Simulation summary

r2SCAN run on low-density non-crystalline InGaZnO4 (mass density 4.75 g/cm³), Zn atom (bonded to 3 O and 1 H; to 4 O without the defect; 1.79 Å from the defect) at an O vacancy holding one H (charge +1; as H on metal; the missing O was bonded to 1 In, 1 Ga and 1 Zn; nearest metals Zn at 1.8 Å, Ga at 2.2 Å, In at 2.2 Å, Ga at 3.2 Å and Zn at 3.7 Å) (remark: such values missed their lab check; a learned potential made the glass) finished: ⁶⁷Zn C_Q = 25.5 MHz, η (EFG) = 0.18